First-principles data

We ran rev-vdW-DF2 on CH3CH2CHC adsorbed on the Al/Cu-terminated (101) surface of θ-CuAl2 and found that its shortest bond from adsorbate C to surface Al is 1.99 Å, its shortest bond from adsorbate C to surface Cu is 2.10 Å and its longest C-C bond length within the adsorbate is 1.53 Å.